First-principles data

crystal	symmetry	system	theory	remark	result
strontium bismuth tantalate	Aea2, no. 41	electrons	r²SCAN + SOC	-	Seebeck coefficient at 300 K and a carrier concentration of 1e+18 cm⁻³ -470 μV/K; Seebeck coefficient at 300 K and a carrier concentration of 1e+19 cm⁻³ -272 μV/K; Seebeck coefficient at 300 K and a carrier concentration of 1e+20 cm⁻³ -98 μV/K; Seebeck coefficient at 300 K and a carrier concentration of 1e+21 cm⁻³ -32 μV/K
SrCuBi	P63/mmc, no. 194	electrons	r²SCAN + SOC	The undoped crystal's own electrons and holes change the coefficient by 10 μV/K or more up to 10²⁰ per cm³ at 300 K, up to 10²¹ at 600 K and up to 10²¹ at 900 K, and the second set's often at heavier doping and lower temperature too. Those values hang on the overlap, and on giving electrons and holes the same relaxation time. r2SCAN can close a real gap	peak τ-scaled power factor σS²/τ at 300 K under the constraint abs(S) ≥ 100 μV K⁻¹ 18 ×10¹⁰ W/(m K² s)
glycine sodium nitrate	Cc, no. 9	holes	HSE06 + SOC	-	peak relaxation-time-normalized power factor at 300 K 8.0 ×10¹⁰ W/(m K² s); peak relaxation-time-normalized power factor at 600 K 11 ×10¹⁰ W/(m K² s); peak relaxation-time-normalized power factor at 900 K 11 ×10¹⁰ W/(m K² s)
Ga3AlN4	P-43m	-	r2SCAN meta-GGA	-	dω/dP of the highest-frequency phonon 4.2 cm-1/GPa; mode Grüneisen parameter of the highest-frequency phonon 1.18; smallest Gruneisen parameter of phonon modes at 50 cm-1 and above 0.17; bulk modulus 200 GPa
SrCaGeS4	P21/m, no. 11	electrons	HSE06 + SOC	-	Seebeck coefficient at 600 K and a carrier concentration of 1e+18 cm⁻³ -608 μV/K; Seebeck coefficient at 600 K and a carrier concentration of 1e+19 cm⁻³ -412 μV/K; Seebeck coefficient at 600 K and a carrier concentration of 1e+20 cm⁻³ -232 μV/K; Seebeck coefficient at 600 K and a carrier concentration of 1e+21 cm⁻³ -106 μV/K
Cs2IrTe3O12	C2/m, no. 12	-	r2SCAN meta-GGA	-	u_rms(Te) along a at 298 K 0.056 Å; rms displacement u_rms of Te along [010] at T = 298 K 0.053 Å; root mean square atomic displacement (Te, ∥ c, 298 K) 0.055 Å; u_rms(O) along a at 298 K 0.093 Å; rms displacement u_rms of O along [010] at T = 298 K 0.092 Å; root mean square atomic displacement (O, ∥ c, 298 K) 0.093 Å
CrRhBr6	C2	at 600 K	r²SCAN+U+rVV10	-	frequency at 50% cumulative lattice thermal conductivity 39 cm^-1; frequency at 90% cumulative lattice thermal conductivity 104 cm^-1
Sr2GaAlS5	Cmc21	-	r2SCAN meta-GGA	without LO-TO splitting	highest Γ-point phonon frequency 424 cm^-1
LuAP	I4/mcm, no. 140	holes	r²SCAN + SOC	-	Seebeck coefficient at 300 K and a carrier concentration of 1e+18 cm⁻³ 796 μV/K; Seebeck coefficient at 300 K and a carrier concentration of 1e+19 cm⁻³ 597 μV/K; Seebeck coefficient at 300 K and a carrier concentration of 1e+20 cm⁻³ 400 μV/K; Seebeck coefficient at 300 K and a carrier concentration of 1e+21 cm⁻³ 207 μV/K
BaGe6N8	Imm2, no. 44	-	r2SCAN meta-GGA	-	ion-clamped dielectric constant 5.12; ε_ionic 8.34; refr. index 2.26; birefringence Δn 0.065; normal-incidence reflectance below the band gap 0.150; electronic polarizability 28.7 Å³ per formula unit
SrPdSn3	I4mm, no. 107	-	r2SCAN meta-GGA	-	(s11 + s12) at T = 0 K 14.8 1/TPa; elastic compliance S13 at 0 K -8.90 1/TPa; elastic compliance S33 at 0 K 22.0 1/TPa
vacancy-ordered double perovskite cesium hexachloroplatinate	-	-	r²SCAN+rVV10	-	average on-site force constant of Cs 33 N/m; average on-site force constant of Pt 422 N/m; average on-site force constant of Cl 92 N/m